Calculated properties

Mg4Rh2SnGe(11-20) slab (P-6m2, No. 187), 8.8 Å thick
functional: PBEsol
γ_surf: 1.1 J m-2